Computed values

[r²SCAN] D022 NbPd3 (I4/mmm), Ge substituting for Nb, 1 in 9: cell length a = 3.907 angstrom, c-axis lattice parameter = 7.976 angstrom, average distance from the impurity site to the 12 nearest atoms = 2.788 angstrom, atomic volume change ΔΩ/Ω0 = -0.290 %
[r²SCAN] tetragonal Fe5Co2Pd2Ni (P4/mmm, no. 123), Mn_Fe (next to 4 Co, 4 Fe and 4 Pd), with 10% manganese: cell length a = 2.740 angstrom, c-axis lattice parameter = 16.59 angstrom, average distance from the impurity site to the 12 nearest atoms = 2.635 angstrom, atomic volume change ΔΩ/Ω0 = 0.817 %
[r²SCAN] monoclinic Al6NP4As (Pm, no. 6): cell length a = 6.511 angstrom, lattice parameter b = 3.771 angstrom, c-axis lattice parameter = 9.230 angstrom
[PBEsol] tetragonal IrO2 (P42/mnm, no. 136), Lu_Ir, 1 of 8 replaced: cell length a = 4.536 angstrom, c-axis lattice parameter = 3.177 angstrom, average distance from the impurity site to the 6 nearest atoms = 2.111 angstrom, atomic volume change ΔΩ/Ω0 = 3.638 %
[HSE06] olivine-type CoPO4, As_P, with 25% arsenic (remark: not the ground state): cell length a = 9.698 angstrom, lattice parameter b = 5.903 angstrom, c-axis lattice parameter = 4.856 angstrom, average distance from the impurity site to the 4 nearest atoms = 1.679 angstrom, atomic volume change ΔΩ/Ω0 = 2.049 %
[r²SCAN] tetragonal BeAg2SiSe4 (I-4, no. 82), Mn_Ag (site 1 of 2), with 6.25% manganese: cell length a = 5.894 angstrom, c-axis lattice parameter = 10.29 angstrom, average distance from the impurity site to the 4 nearest atoms = 2.540 angstrom, atomic volume change ΔΩ/Ω0 = 0.018 %
[r²SCAN] tetragonal Sc2MoSi2 (P4/mbm, no. 127): cell length a = 6.684 angstrom, c-axis lattice parameter = 3.841 angstrom
[HSE06] Mg2SiO4 (P-3m1), Pt substituting for Mg (site 2 of 2), 12.5% Pt: cell length a = 5.983 angstrom, c-axis lattice parameter = 4.845 angstrom, average distance from the impurity site to the 6 nearest atoms = 2.238 angstrom, atomic volume change ΔΩ/Ω0 = 2.953 %
[r²SCAN] trigonal Ta2MoSi2C5 (P3m1, no. 156), Nb_Ta (site 1 of 2), with 12.5% niobium: cell length a = 3.216 angstrom, c-axis lattice parameter = 13.79 angstrom, average distance from the impurity site to the 4 nearest atoms = 2.106 angstrom, atomic volume change ΔΩ/Ω0 = 0.038 %
[r²SCAN] orthorhombic ZrTa2N4 (Cmcm, no. 63), As_N (next to 4 Ta), with 4.17% arsenic: cell length a = 3.091 angstrom, lattice parameter b = 10.35 angstrom, c-axis lattice parameter = 10.07 angstrom, average distance from the impurity site to the 4 nearest atoms = 2.450 angstrom, atomic volume change ΔΩ/Ω0 = 2.832 %
[PBEsol] monoclinic Si5CGe4 (Cm, no. 8), Al_Si (site 4 of 5), 1 of 20 replaced: cell length a = 19.77 angstrom, lattice parameter b = 3.693 angstrom, c-axis lattice parameter = 5.351 angstrom, average distance from the impurity site to the 4 nearest atoms = 2.394 angstrom, atomic volume change ΔΩ/Ω0 = 0.447 %
[r²SCAN] orthorhombic SnGe5 (Pmm2, no. 25), Sb_Ge (site 4 of 7), 1 of 20 replaced: cell length a = 4.179 angstrom, lattice parameter b = 12.49 angstrom, c-axis lattice parameter = 5.882 angstrom, average distance from the impurity site to the 4 nearest atoms = 2.666 angstrom, atomic volume change ΔΩ/Ω0 = 3.273 %